Simulation summary

Q: What does HSE06 + one-dimensional multiphonon theory give for Sn_Hf in zircon-type HfSiO4 (spin magnetic moments of 0 and 1 μB in charge states 0 and -1, respectively) (remark: one charge is never the lowest (negative U); such values missed their lab check badly, and real capture can be far faster)?
A: The direct multiphonon capture cross-section at 300 K (electron capture at charge 0) is 4.1e-16 cm², the direct multiphonon capture cross-section at 150 K (electron capture at charge 0) is 4.5e-16 cm², the direct multiphonon capture cross-section at 450 K (electron capture at charge 0) is 4.4e-16 cm², the direct multiphonon capture coefficient at 300 K (electron capture at charge 0) is 1.9e-09 cm³/s and the activation energy of the capture cross-section near 300 K (electron capture at charge 0) is 0.00 eV.

Q: What does r2SCAN with half a core hole give for an O atom (of a hydroxyl; neighbours Zn at 2.02 Å (which has 4 O), Zn at 2.09 Å (4 O), In at 2.33 Å (6 O); H at 0.967 Å; 0.97 Å from the defect) at interstitial H (charge +1; as a hydroxyl; nearest metals Zn at 2.4 Å, Zn at 2.5 Å, Zn at 2.5 Å, In at 2.8 Å and Zn at 2.9 Å) in amorphous In-Zn oxide (In:Zn = 2:1) (remark: such values missed their lab check; a learned potential made the glass)?
A: The shift of the onset of the O K-edge absorption (relative to the same atom without the defect) is 1.97 eV and the shift of the centroid of the O K-edge absorption (relative to the same atom without the defect) is 1.33 eV.

Q: What does r2SCAN give for an O atom (bonded to 2 In and 2 Zn; 3.56 Å from the defect) at an O vacancy holding two H (charge 0; as two H on metals; the missing O was bonded to 3 In and 1 Zn; nearest metals Zn at 1.9 Å, In at 2.1 Å, In at 2.2 Å, In at 2.8 Å and In at 3.0 Å) in amorphous indium zinc oxide with an atomic In:Zn ratio of 1:1 (remark: such values missed their lab check; a learned potential made the glass)?
A: The quadrupole coupling C_Q of ¹⁷O is 2.13 MHz and the field-gradient asymmetry η is 0.56.

Task: estimate the ωB97M-V/C-PCM//B3LYP-D4 result for the wet-etch scission of the Si-Si bond of the phosphorus-doped silicon model cluster SiF3-SiH2PH2 by OH⁻ (associative pathway, 3 additional explicit waters, etchant concentration 1 mol/L) (remark: this method missed its lab check; the change with temperature is unreliable).
Answer: log10 of the Eyring rate per bond in s⁻¹ (80 °C, 1 mol/L of etchant) 3.4

Q: What does HSE06 give for Bi on Mg's site in MgAl2O4 spinel (space group Fd-3m)?
A: The distance from the Bi atom to its nearest neighbour, O (charge +3) is 1.96 Å, the displacement of the Bi atom from the lattice site (charge +3) is 0.01 Å, the distance from the Bi atom to its nearest neighbour, O (charge +2) is 2.05 Å, the displacement of the Bi atom from the lattice site (charge +2) is 0.01 Å, the distance from the Bi atom to its nearest neighbour, O (charge +1) is 2.12 Å and the displacement of the Bi atom from the lattice site (charge +1) is 0.00 Å.

Task: estimate the r2SCAN on HSE06 geometries result for the F_i–S_O complex in m-HfO2 (charge 0, spin 1/2, on the O site with 3 Hf at a mean 2.08 Å, about C1 symmetry, nucleus: F with 3 Hf at 2.24 to 2.52 Å, 4 O at 2.38 to 2.55 Å and 1 S at 2.54 Å, part of the defect, 2.54 Å from the atom with the most spin) (remark: this charge is never the stable one).
Answer: net spin on the atom (in its Voronoi cell) 0.017 electrons

Task: estimate the PBEsol result for Br migration by the interstitial mechanism in ZrSiO4 (space group I41/amd) (path: the lowest for long-range travel along one line, charge +1) (remark: not checked against measurements).
Answer: migration barrier 0.32 eV

Q: What does rev-vdW-DF2 on r2SCAN+rVV10 geometries give for one Ne atom in glassy LaAlO3 (lowest-energy interstitial site of one cell, centre 2.43 Å from the nearest pristine host atom, shortest contact with the host Ne···O 2.57 Å) (remark: not checked against measurements; a learned potential made the glass)?
A: The solution energy (from the free gas, negative if bound) is 0.55 eV.

Q: What does ωB97M-V//ωB97X-D3(BJ) give for gaseous MoCl5(py)⁺ (cation of: pentachloro(pyridine)molybdenum)?
A: The ground-state spin multiplicity is 1.

Q: What does r2SCAN with half a core hole give for an O atom (neighbours Ga at 1.83 Å (which has 4 O), Zn at 1.93 Å (4 O), Ga at 2.10 Å (5 O)) in amorphous Ga-Zn oxide (Ga:Zn = 2:1) (defect-free, quenched sample 6, 1 eV broadening, energy scale calibrated to ZnO's measured peak) (remark: such values missed their lab check; a learned potential made the glass)?
A: The onset of the O K-edge absorption (where the cross-section reaches 0.25 Mb) is 531.67 eV, the centroid of the O K-edge absorption (over 528 to 548 eV) is 539.06 eV, the peak energy of the O K-edge absorption (1st of 3 peaks) is 533.9 eV, the peak energy of the O K-edge absorption (2nd of 3 peaks) is 538.9 eV and the peak energy of the O K-edge absorption (3rd of 3 peaks) is 544.0 eV.

Q: What does HSE06 give for Fe_Al in alpha-Al2O3 (space group R-3c) (q = +1, 2 unpaired spins)?
A: The distance from Fe to O (the 4th to 5th nearest O) is 1.91 Å, the stretching force constant between Fe and O (the 4th to 5th nearest O) is 7.4 eV/Å², the distance from Fe to O (the 6th nearest O) is 1.91 Å and the stretching force constant between Fe and O (the 6th nearest O) is 6.8 eV/Å².

Task: estimate the DD-PBE0 on HSE06 geometries result for vanadium at the tin position in rutile SnO2 (space group P4_2/mnm) (charge 0, spin 1/2, about D2h symmetry, nucleus: Sn with 6 O at 2.05 to 2.10 Å, 3.69 Å from the atom with the most spin, mean of 4 alike) (remark: the isotropic part lacks core polarization).
Answer: isotropic ¹¹⁹Sn hyperfine coupling a -16.7 MHz and axial ¹¹⁹Sn hyperfine coupling b (A∥ = a + 2b) -0.54 MHz

Q: What does r2SCAN+rVV10 on rev-vdW-DF2 geometries give for an ordered monolayer of C6H6O (R-OH → RO* + H*, R = phenyl, H* on a surface anion) on clean RuO2(110) (2.55 molecules/nm², 1 per cell) (remark: this kind of calculation missed its lab check; r2SCAN+rVV10's magnetism here may be an artefact; such changes were mostly too negative; without spin, though the layer may be magnetic)?
A: The change in work function on coating is -0.68 eV.

Q: What does PBEsol on HSE06 geometries give for the Si_Zr–F_O complex in m-ZrO2 (charge 0, spin 1/2, on the O site with 4 Zr at a mean 2.21 Å, about C1 symmetry, nucleus: F with 3 Zr at 2.21 to 2.33 Å and 1 O at 2.48 Å, part of the defect, 2.76 Å from the atom with the most spin) (remark: this charge is never the stable one; in a test radical the isotropic part was over 25% off the all-electron value)?
A: The isotropic ¹⁹F hyperfine coupling a is 283 MHz and the axial ¹⁹F hyperfine coupling b (A∥ = a + 2b) is 29.9 MHz.

Q: What does ωB97M-V//ωB97X-D3(BJ) give for the gas-phase insertion Nb(CH3)3Cl2 + SiCl2 → Nb(SiCl3)(CH3)3Cl (remark: this method missed its lab check on transition metals' reaction enthalpies)?
A: The reaction enthalpy at 298 K is -93.6 kJ/mol, the Gibbs energy of reaction at 100 °C and 1 bar is -25.4 kJ/mol, the Gibbs energy of reaction at 200 °C and 1 bar is -7.5 kJ/mol, the Gibbs energy of reaction at 300 °C and 1 bar is 10.2 kJ/mol and the Gibbs energy of reaction at 400 °C and 1 bar is 27.5 kJ/mol.

Q: What does G0W0@ωB97X-D3(BJ)//ωB97X-D3(BJ) give for gaseous SbCl3(PH3) (name: trichloro(phosphine)antimony) (remark: not checked against measurements)?
A: The binding energy of occupied level 8 (counted from the highest, with levels of like energy grouped) is 14.4 eV, the binding energy of occupied level 9 (counted from the highest, with levels of like energy grouped) is 14.4 eV, the binding energy of occupied level 10 (counted from the highest, with levels of like energy grouped) is 18.1 eV, the binding energy of occupied level 11 (counted from the highest, with levels of like energy grouped) is 21.5 eV, the binding energy of occupied level 12 (counted from the highest, with levels of like energy grouped) is 24.6 eV and the binding energy of occupied level 13 (counted from the highest, with levels of like energy grouped) is 25.7 eV.